DFT results

Ti3AlB4 [Pmmm] by DFT (PBEsol) → density of states within about 0.4 eV of the Fermi energy 0.452 states/eV per atom
HfTaNb [P3m1], Ti_Nb, site fraction 1/9 by r2SCAN meta-GGA → density of states within about 0.4 eV of the Fermi energy 1.185 states/eV per atom
YZn2Ga2 [I4/mmm] by DFT (PBEsol) (remark: doubtful: differences from other cells or methods may come from unequal k-meshes, smearings or other settings) → density of states within about 0.4 eV of the Fermi energy 0.252 states/eV per atom
Sc3RuPd2 [P4/mmm], neutral Ru vacancy, 24-atom cell by MS0 → density of states within about 0.4 eV of the Fermi energy 0.528 states/eV per atom
BaCaPtAl [R3m], K_Ba, site fraction 1/7 by HSEsol → density of states within about 0.4 eV of the Fermi energy 0.696 states/eV per atom
Zr2Sn [P63/mmc] by DFT (PBEsol) → density of states within about 0.4 eV of the Fermi energy 0.648 states/eV per atom
TiNb [I4/mmm], V_Nb (q = 0) (site 2 of 2), 32-atom host supercell by DFT (PBEsol) → density of states within about 0.4 eV of the Fermi energy 1.546 states/eV per atom
AuSn3Sb2 [I4/mmm] by DFT (PBEsol) → density of states within about 0.4 eV of the Fermi energy 0.460 states/eV per atom
Ni3Cu3Sn2 [Pmmm], Au_Cu (next to 2 Cu, 6 Ni and 4 Sn), site fraction 1/12 by DFT (PBEsol) → density of states within about 0.4 eV of the Fermi energy 0.535 states/eV per atom
La2NiS [Cmcm] by HSE06 hybrid DFT → density of states within about 0.4 eV of the Fermi energy 0.596 states/eV per atom
Co3Pd3HfGe4 [Pm] by HISS → density of states within about 0.4 eV of the Fermi energy 0.329 states/eV per atom, formation energy referenced to the P-6m2 phases of Co6HfGe4 and Pd6HfGe4 93.35 meV atom⁻¹
Mg8Rh2Au [P-1] by BEEF-vdW → density of states within about 0.4 eV of the Fermi energy 0.360 states/eV per atom